{"compound": "Ca3Mg3Sb4", "space_group": "P3m1, trigonal", "method": "r²SCAN", "ΔH_f [eV per atom]": -0.95}